First-principles data

According to DFT (LDA), the (10-10) surface of CaY2Ag6 [P6/mmm] (21.0 Å film) (remark: doubtful: it includes the strain energy of another functional's geometry) has a surface energy σ of 1.39 J/m^2.
At the rSCAN level, Nb2Mo2AlC3 [P6_3/mmc] shows a near-Fermi-level density of states (DOS, window half-width ≈ 0.4 eV) of 0.449 states/eV per atom.